Simulation summary

When a Ga atom (bonded to 6 O; 3.72 Å from the defect) at an O vacancy holding one H (charge +1; as H on metal; the missing O was bonded to 4 In; nearest metals In at 2.2 Å, In at 2.2 Å, In at 2.4 Å, In at 2.6 Å and In at 3.6 Å) in amorphous In-Ga-O with In:Ga = 2:1 is calculated with LAK on r2SCAN geometries (remark: such values missed their lab check; a learned potential made the glass), the ⁷¹Ga QCC (C_Q) is -12.3 MHz. When the protolytic ligand exchange Mo(N(CH3)2)4 + HI → Mo(N(CH3)2)3I + HN(CH3)2 in the gas phase is calculated with ωB97M-V//ωB97X-D3(BJ) (remark: this method missed its lab check on transition metals' reaction enthalpies), the enthalpy change from reactants to products at 298 K is -70.7 kJ/mol, the ΔG_rxn (100 °C, 1 bar) is -86.2 kJ/mol, the ΔG_rxn (200 °C, 1 bar) is -90.1 kJ/mol, the ΔG_rxn (300 °C, 1 bar) is -93.9 kJ/mol and the ΔG_rxn (400 °C, 1 bar) is -97.5 kJ/mol.